Computed values

amorphous oxide with a metal composition of In:Ga:Zn = 1:1:4, In atom (bonded to 5 O; to 6 O without the defect; 3.31 Å from the defect) at interstitial H (charge -1; as H on metal; nearest metals Zn at 1.6 Å, Zn at 1.8 Å, In at 2.9 Å, Zn at 3.0 Å and In at 3.3 Å)
functional: LAK on r2SCAN geometries
remark: such values missed their lab check, which had only other elements; a learned potential made the glass; usually not the lowest form at this charge
¹¹⁵In nuclear quadrupole coupling constant (C_Q): 250 MHz

monoclinic hafnium dioxide in P2₁/c, C substituting for O (C_O), on O bonded to 3 Hf at 2.08 Å on average, magnetization 1 μB per cell at charge +1 and 0 μB per cell at charge 0, not the lowest-energy form at charge 0
functional: HSE06
remark: it has rearranged away from the named sites; one charge is never the lowest (negative U); the carrier changes its orbital on the way; such barriers missed their lab check, and real ones can be far lower
classical electron capture barrier at charge +1 from the configuration coordinate diagram: 0.46 eV
Marcus electron-capture barrier, q = +1: 0.14 eV

low-density a-InGaZnO₄ (ρ = 5.53 g/cm³), O atom (neighbours Ga at 1.84 Å (which has 3 O), Zn at 1.95 Å (4 O), In at 2.16 Å (6 O); 3.06 Å from the defect) at an O vacancy (charge 0; the missing O was bonded to 1 In, 2 Ga and 1 Zn; nearest metals Ga at 1.7 Å, Zn at 1.8 Å, In at 2.4 Å, Ga at 2.5 Å and Ga at 3.4 Å)
functional: r2SCAN with a full core hole
remark: such values missed their lab check; a learned potential made the glass
oxygen K-edge absorption threshold shift ΔE relative to the same atom in the absence of the defect: -0.42 eV
shift in the center of gravity of the O K-edge absorption relative to the same atom without the defect: 0.31 eV

(110)-oriented silicon with hydrogen surface termination outside the reaction site, band of the Si-H stretch of SiH3 bonded to Si (3 modes per cell) at the reacting site after the step SiH4(g) → SiH3* + H* (at two bonded surface atoms (bare Si and bare Si)), cell area 1.3 nm²
functional: rev-vdW-DF2
remark: the product may have lower forms
bond length averaged over the stretching bonds: 1.496 Å

bare (0001) face of cobalt, reaction Ru(tmm)(CO)3 → C7H5O3Ru* + H* (by C-H scission; Ru(tmm)(CO)3 = tricarbonyl(trimethylenemethane)ruthenium) at a full inhibitor layer of acetylacetone (enol) (bound by Hacac → C5H7O2* + ½ H2; 2.7 per nm²), less one molecule per cell,, supercell area 1.47 nm², p_gas = 10 Pa
functional: transition-state theory on optB88-vdW//r2SCAN+rVV10
remark: not checked against measurements; an unconfirmed saddle; the inhibitors move aside, over an unknown barrier; with estimated vibrations
activation energy for reaction out of the adsorbed state from the Arrhenius equation at 250 °C: 0.89 eV
log10 k_fwd (k_fwd in s⁻¹, adsorbed reactant) at 250 °C: 4.2
log10 of the reaction probability at 250 °C: 0.0

gas-phase dissociative electron attachment e⁻ + Zr(NMe2)(OH)3 → Zr(OH)3 + NMe2⁻
functional: PBE0-D3(BJ)//ωB97X-D3(BJ)
remark: not checked against measurements
0 K thermochemical threshold energy: 3.15 eV

bare (110) face of tungsten, (cyclopentadienyl)tris(dimethylamido)hafnium adsorbed on a full inhibitor layer of trimethylamine (bound by NMe3 → C3H8N* + ½ H2; 3.4 per nm²), less one molecule per cell,, supercell area 1.48 nm², p_gas = 10 Pa
functional: transition-state theory on rev-vdW-DF2//r2SCAN+rVV10
remark: not checked against measurements; with estimated vibrations
log10 of the fractional coverage of physisorbed or chemisorbed intact molecules in equilibrium with the gas at 250 °C, not counting reactions: -7.2

alpha-quartz silicon dioxide in P3₂21, C interstitial (Cᵢ), charge state -1, total spin 1/2, approximate point group C1
functional: r2SCAN on HSE06 geometries
integrated spin density summed over all C sites: 0.61 electrons
integrated spin density summed over all O sites: 0.30 electrons
integrated spin density summed over all Si sites: 0.08 electrons

dissociative electron capture by gaseous RuH₂(CO) to give RuH(CO) + H⁻
functional: ωB97M-V//ωB97X-D3(BJ)
remark: not checked against measurements
0 K thermochemical threshold energy: 2.09 eV

gaseous SiMe2(iPr)⁺, singlet, cation of: isopropyldimethylsilicon
functional: ωB97X-D3(BJ)
ZPE: 4.564 eV

4H-carborundum, Mo substituting for C (Mo_C), 4H polytype, C(h) site, neutral, Mo relaxed off-site into an interstitial-vacancy-like configuration
functional: HSE06
remark: from a small supercell, whose images affect the defect strongly
distance r(Mo–Si) to the 4th nearest Si (counting atoms neighbouring Mo or its site before relaxation): 2.68 Å
stretching constant k(Mo–Si) for the 4th nearest Si among atoms neighboring Mo or its starting site: 0.9 eV/Å²

hydroxylated monoclinic ZrO₂(1̄11) surface (4.5 bridging OH/nm²), C atom (in C3H7Cl2Si; bonded to 2 H and 2 C) of reacted Si(nPr)Cl3 (split into C3H7Cl2Si (on O and Zr) and Cl (on Zr)), θ = 0.75 nm⁻²
functional: r2SCAN ΔSCF on r2SCAN+rVV10 geometries
remark: not checked against measurements; other products may be lower
core-level C 1s binding-energy shift (relative to C bonded to 2 H and 2 C in gaseous Si(nPr)Cl3): -1.87 eV
initial-state part of the C 1s shift (relative to C bonded to 2 H and 2 C in gaseous Si(nPr)Cl3): -0.83 eV
final-state (screening) part of the C 1s shift (relative to C bonded to 2 H and 2 C in gaseous Si(nPr)Cl3): -1.04 eV